non-crystalline InGaZnO4, In atom (bonded to 6 O; 3.96 Å from the defect) at an O vacancy holding one H (charge -1; as H on metal; the missing O was bonded to 1 In, 1 Ga and 1 Zn; nearest metals Ga at 1.4 Å, In at 1.7 Å, Zn at 2.2 Å, Zn at 3.3 Å and In at 3.5 Å)
functional: LAK on r2SCAN geometries
remark: such values missed their lab check, which had only other elements; a learned potential made the glass; metals trap two of the electrons, and in HSE06 such forms are almost never as stable as charge +1
nuclear quadrupole interaction constant C_Q(¹¹⁵In): -144 MHz

a-In–Ga–Zn–O with cation ratio In:Ga:Zn = 4:1:1, In atom (bonded to 6 O; 3.87 Å from the defect) at an O vacancy (charge 0; the missing O was bonded to 3 In; nearest metals In at 1.5 Å, In at 1.9 Å, In at 2.9 Å, In at 3.5 Å and In at 3.7 Å)
functional: LAK on r2SCAN geometries
remark: such values missed their lab check, which had only other elements; a learned potential made the glass; the structure isn't a minimum in HSE06
nuclear quadrupole interaction constant C_Q(¹¹⁵In): 132 MHz

non-crystalline In2O3, In atom (bonded to 6 O; to 5 O without the defect; 3.74 Å from the defect) at interstitial H (charge +1; as a hydroxyl; nearest metals In at 2.5 Å, In at 2.6 Å, In at 2.7 Å, In at 2.7 Å and In at 2.7 Å)
functional: LAK on r2SCAN geometries
remark: such values missed their lab check, which had only other elements; a learned potential made the glass
nuclear quadrupole interaction constant C_Q(¹¹⁵In): -164 MHz

a-In–Ga–Zn–O with cation ratio In:Ga:Zn = 1:1:2, In atom (bonded to 5 O; 3.24 Å from the defect) at interstitial H (charge +1; as a hydroxyl; nearest metals In at 2.5 Å, Zn at 2.5 Å, Zn at 2.5 Å, Ga at 2.9 Å and In at 3.2 Å)
functional: HSE06 on r2SCAN geometries
remark: such values missed their lab check, which had only other elements; a learned potential made the glass
nuclear quadrupole interaction constant C_Q(¹¹⁵In): -190 MHz

amorphous In-Ga-Zn oxide (In:Ga:Zn = 3:2:1), In atom (bonded to 5 O; 3.48 Å from the defect) at an O vacancy (charge 0; the missing O was bonded to 2 In and 2 Ga; nearest metals In at 2.1 Å, In at 2.1 Å, Ga at 2.1 Å, Ga at 2.4 Å and In at 3.5 Å)
functional: r²SCAN
remark: such values missed their lab check, which had only other elements; a learned potential made the glass
nuclear quadrupole interaction constant C_Q(¹¹⁵In): -96 MHz
EFG tensor asymmetry: 0.22

amorphous InGaO_x (In/Ga = 1/1), In atom (bonded to 6 O at 2.09 to 2.34 Å), defect-free, quenched sample 3
functional: r2SCAN with semicore states
remark: such values missed their lab check, which had only other elements; a learned potential made the glass
nuclear quadrupole interaction constant C_Q(¹¹⁵In): -216 MHz

a-In–Ga–Zn–O with cation ratio In:Ga:Zn = 4:2:3, In atom (with a share of the trapped electrons; neighbours O at 2.18, 2.23, 2.23, 2.24 and 2.41 Å; nearest metal Zn at 2.85 Å; 4.45 Å from the defect) at interstitial H (charge -1; as a hydroxyl; nearest metals Zn at 2.6 Å, In at 2.6 Å, In at 2.7 Å, Ga at 2.8 Å and Ga at 3.1 Å)
functional: LAK on r2SCAN geometries
remark: such values missed their lab check, which had only other elements; a learned potential made the glass; it may ionize in a larger cell; metals trap two of the electrons, and in HSE06 such forms are almost never as stable as charge +1
nuclear quadrupole interaction constant C_Q(¹¹⁵In): -145 MHz
EFG tensor asymmetry: 0.58

amorphous InGaO_x (In/Ga = 2/1), In atom (bonded to 5 O at 2.03 to 2.46 Å), defect-free, quenched sample 1
functional: LAK on r2SCAN geometries
remark: such values missed their lab check, which had only other elements; a learned potential made the glass
nuclear quadrupole interaction constant C_Q(¹¹⁵In): 202 MHz

amorphous InZnO_x (In/Zn = 5/1), In atom (bonded to 5 O; 2.70 Å from the defect) at interstitial H (charge -1; as H on metal; nearest metals In at 2.0 Å, In at 2.0 Å, In at 2.7 Å, In at 3.1 Å and In at 3.2 Å)
functional: HSE06 on r2SCAN geometries
remark: such values missed their lab check, which had only other elements; a learned potential made the glass; usually not the lowest form at this charge; includes a lasting rearrangement of the glass; the sign means little, as η is near 1
nuclear quadrupole interaction constant C_Q(¹¹⁵In): 266 MHz

a-In–Ga–Zn–O with cation ratio In:Ga:Zn = 5:1:3, In atom (bonded to 6 O; 3.36 Å from the defect) at interstitial H (charge -1; as H on metal; nearest metals In at 1.8 Å, In at 2.1 Å, Zn at 2.3 Å, In at 3.2 Å and In at 3.3 Å)
functional: LAK on r2SCAN geometries
remark: such values missed their lab check, which had only other elements; a learned potential made the glass; usually not the lowest form at this charge; includes a lasting rearrangement of the glass
nuclear quadrupole interaction constant C_Q(¹¹⁵In): 277 MHz

a-In–Ga–Zn–O with cation ratio In:Ga:Zn = 3:1:1, In atom (bonded to 5 O and 1 H; to 5 O without the defect; 1.79 Å from the defect) at interstitial H (charge -1; as H on metal; nearest metals Ga at 1.7 Å, In at 1.8 Å, Zn at 2.7 Å, In at 3.2 Å and In at 3.3 Å)
functional: HSE06 on r2SCAN geometries
remark: such values missed their lab check, which had only other elements; a learned potential made the glass; usually not the lowest form at this charge
nuclear quadrupole interaction constant C_Q(¹¹⁵In): -278 MHz

amorphous InZnO_x (In/Zn = 1/1), In atom (bonded to 6 O; to 5 O without the defect; 2.91 Å from the defect) at an O vacancy (charge +2; the missing O was bonded to 2 In and 1 Zn; nearest metals In at 2.1 Å, Zn at 2.2 Å, In at 2.3 Å, Zn at 2.9 Å and In at 2.9 Å)
functional: HSE06 on r2SCAN geometries
remark: such values missed their lab check, which had only other elements; a learned potential made the glass
nuclear quadrupole interaction constant C_Q(¹¹⁵In): -211 MHz

a-In–Ga–Zn–O with cation ratio In:Ga:Zn = 2:2:1, In atom (bonded to 6 O at 2.11 to 2.45 Å), defect-free, quenched sample 4
functional: r2SCAN with semicore states
remark: such values missed their lab check, which had only other elements; a learned potential made the glass; the sign means little, as η is near 1
nuclear quadrupole interaction constant C_Q(¹¹⁵In): -163 MHz

a-In–Ga–Zn–O with cation ratio In:Ga:Zn = 5:1:6, In atom (bonded to 6 O; 3.61 Å from the defect) at an O vacancy (charge +2; the missing O was bonded to 4 In; nearest metals In at 1.8 Å, In at 2.2 Å, In at 2.2 Å, In at 2.8 Å and In at 3.6 Å)
functional: HSE06 on r2SCAN geometries
remark: such values missed their lab check, which had only other elements; a learned potential made the glass; includes a lasting rearrangement of the glass
nuclear quadrupole interaction constant C_Q(¹¹⁵In): 264 MHz

amorphous In-Ga-Zn oxide (In:Ga:Zn = 10:1:1), In atom (bonded to 6 O; 3.65 Å from the defect) at an O vacancy (charge 0; the missing O was bonded to 4 In; nearest metals In at 1.9 Å, In at 2.1 Å, In at 2.3 Å, In at 2.3 Å and In at 3.4 Å)
functional: r²SCAN
remark: such values missed their lab check, which had only other elements; a learned potential made the glass
nuclear quadrupole interaction constant C_Q(¹¹⁵In): 154 MHz
EFG tensor asymmetry: 0.24

a-In–Ga–Zn–O with cation ratio In:Ga:Zn = 3:1:2, In atom (bonded to 6 O; 3.75 Å from the defect) at interstitial H (charge -1; as H on metal; nearest metals Zn at 1.8 Å, In at 1.8 Å, Ga at 2.3 Å, Zn at 2.6 Å and In at 3.5 Å)
functional: LAK on r2SCAN geometries
remark: such values missed their lab check, which had only other elements; a learned potential made the glass; usually not the lowest form at this charge
nuclear quadrupole interaction constant C_Q(¹¹⁵In): -64 MHz

a-In–Ga–Zn–O with cation ratio In:Ga:Zn = 2:1:1, In atom (with a share of the trapped electrons; neighbours O at 2.18, 2.20, 2.22 and 2.23 Å; nearest metal In at 3.09 Å; 2.04 Å from the defect) at an O vacancy (charge 0; the missing O was bonded to 3 In and 1 Zn; nearest metals In at 1.8 Å, In at 2.0 Å, Zn at 2.1 Å, In at 2.6 Å and Ga at 3.3 Å)
functional: LAK on r2SCAN geometries
remark: such values missed their lab check, which had only other elements; a learned potential made the glass
nuclear quadrupole interaction constant C_Q(¹¹⁵In): 141 MHz
EFG tensor asymmetry: 0.85

amorphous InGaO_x (In/Ga = 3/1), In atom (bonded to 6 O; 2.76 Å from the defect) at an O vacancy holding two H (charge 0; as two H on metals; the missing O was bonded to 3 In; nearest metals In at 1.9 Å, In at 2.1 Å, In at 2.1 Å, In at 3.7 Å and In at 3.7 Å)
functional: r²SCAN
remark: such values missed their lab check, which had only other elements; a learned potential made the glass
nuclear quadrupole interaction constant C_Q(¹¹⁵In): -196 MHz
EFG tensor asymmetry: 0.73

a-In–Ga–Zn–O with cation ratio In:Ga:Zn = 1:1:4, In atom (bonded to 5 O; to 6 O without the defect; 3.77 Å from the defect) at interstitial H (charge -1; as H on metal; nearest metals Zn at 1.6 Å, Zn at 1.7 Å, Zn at 2.9 Å, Ga at 3.2 Å and In at 3.5 Å)
functional: HSE06 on r2SCAN geometries
remark: such values missed their lab check, which had only other elements; a learned potential made the glass; usually not the lowest form at this charge; includes a lasting rearrangement of the glass
nuclear quadrupole interaction constant C_Q(¹¹⁵In): -225 MHz

a-In–Ga–Zn–O with cation ratio In:Ga:Zn = 2:1:3, In atom (with a share of the trapped electrons; neighbours O at 2.19, 2.31, 2.38 and 2.46 Å; nearest metal Zn at 3.14 Å; 3.68 Å from the defect) at interstitial H (charge -1; as a hydroxyl; nearest metals In at 2.5 Å, Zn at 2.7 Å, In at 2.8 Å, In at 2.8 Å and In at 3.1 Å)
functional: HSE06 on r2SCAN geometries
remark: such values missed their lab check, which had only other elements; a learned potential made the glass; it may ionize in a larger cell; metals trap two of the electrons, and in HSE06 such forms are almost never as stable as charge +1; includes a lasting rearrangement of the glass
nuclear quadrupole interaction constant C_Q(¹¹⁵In): -172 MHz
EFG tensor asymmetry: 0.80